{"compound": "BaPbO3", "space_group": "Imma, no. 74", "method": "GGA-PBEsol", "remark": "without LO-TO splitting", "top zone-centre optical mode [cm^-1]": 592}
{"compound": "Al2InGa3N3Sb3", "space_group": "P31m", "method": "GGA-PBEsol", "density of electronic states g(E) within roughly 0.4 eV on either side of the Fermi level [states/eV per atom]": 0.212}